Simulation summary

According to PBE, a (0 1 0)-oriented CaLa5 surface in No. 12 (3.8 Å slab) has a WF of 2.88 eV.